Computed values

Crystal & Symmetry & System & Theory & Remark & Result \\
\hline
ordered CdSe₀.₅S₀.₅ & P4̄m2, #115 & - & PBE+D3(BJ) & - & calculated direct band gap 0.802 eV \\
Mg₃PH₃ & Pm3̄m, #221 & - & PBEsol & - & bulk modulus B 54 GPa \\
Ga6P5As & P3m1 & - & PBEsol & - & cell length a 3.871 Å; unit-cell edge length c 18.97 Å; calculated density 4.373 g/cc; mean distance to the closest neighbouring atom 2.360 Å \\
Li₂TiMoO₆ & P4/mmm, #123 & - & PBEsol & doubtful & N(E) within ~0.2 eV of EF 0.069 states/eV per atom \\
Ga₂AlP₃ & P3m1, #156 & -1% biaxial strain in the (0001) plane & PBEsol & - & E_strain 2.695 meV atom⁻¹; average in-plane stress (tensile positive) -2.026 GPa \\
ordered Ga₀.₇₅Al₀.₂₅N & R3̄m, #166 & +1.5% biaxial strain in the (0001) plane & PBE & - & me* 0.25 m₀ \\
LiCuAl2 & P-3m1 & - & PET-MAD-S 1.6 (machine-learned potential) & - & formation energy per atom -0.01 eV/atom \\
AgInFe₄O₈ & F4̄3m, #216 & - & LDA & not the ground state & calculated energy band gap 0.00 eV \\
GeSi7C8 & P3m1 & - & GFN1-xTB (tight binding) & - & me* 0.60 m₀ \\
MnP-type platinum monogermanide & Pnma, #62 & - & LDA & - & N(E) within ~0.2 eV of EF 0.253 states/eV per atom \\
Pb₂SnHfO₆ & R3m, #160 & - & SCAN & - & harmonic mean of the directional hole effective masses 0.853 m₀ \\
IrNi5Cu2Al8 & Cmmm & +1% biaxial strain in the (001) plane & PBEsol & - & N(E) within ~0.4 eV of EF 0.362 states/eV per atom; E_strain 2.464 meV atom⁻¹; average in-plane stress (tensile positive) 3.125 GPa \\
Co₃Mn₂S₂ & R3̄m, #166 & -4.5% biaxial strain in the (0001) plane & WC & - & magnetic moment per atom 1.01 μ_B/atom \\
C15 ZrMn₂ & - & - & PBE & - & volume 14.4 Å³ per atom \\
Zn₂In₂O₅ & P6₃/mmc, #194 & +3% biaxial strain in the (0001) plane, other dimensions held & PBE0@PBE & - & calculated direct band gap 3.034 eV \\
GaSbP₂ & P4̄m2, #115 & - & PBEsol & - & formation energy per atom 0.16 eV/atom \\